- Y2RuIr3Si4 [C222]: BEEF-vdW density of states within about 0.4 eV of the Fermi energy 0.499 states/eV per atom
- Sr2TeBr2 [R-3m], two-dimensional structure, 3L: rVV10 computed bandgap energy 2.7 eV
- NpH2(111) slab [Fm-3m], film thickness 14.8 Å: PBEsol+SOC (remark: not the ground state; doubtful: differences from other cells or methods may come from unequal k-meshes, smearings or other settings) magnetic moment per atom 1.2 μB per atom
- TaNb3B4 [Pm-3m]: r2SCAN formation energy per atom -0.7 eV/atom
- NbS [P3m1]: OFR2 density of states within about 0.4 eV of the Fermi energy 0.609 states/eV per atom
- HfZrSn2S8(100) slab [I-4m2], film thickness 8.3 Å: SCAN+rVV10 ionization energy 6.3 eV
- Sc3Ag3Te2Se4 [C2/m]: PBE0 computed bandgap energy 1.9 eV
- Mg2BN2Br, (010) film, about 10 Å thick: HISS ionization energy 6.4 eV
- VW2TaS8 [P3m1], neutral W vacancy (site 2 of 2), 36-atom cell: rVV10 average displacement of first-nearest-neighbor atoms away from the defect site 0.021 Å, greatest distance moved by any host atom 0.334 Å
- Ca7Pd2Au2(010) slab [Imm2], film thickness 15.2 Å: GAM (remark: doubtful: it includes the strain energy of another functional's geometry) surface energy per unit area 0.8 J m-2
- Cd2MgHg3Zn2S8 [C2]: PBEsol atomic volume 23 A^3/atom
- Mg2Y2Cu [C2/c]: r2SCAN+SOC density of states within about 0.4 eV of the Fermi energy 0.802 states/eV per atom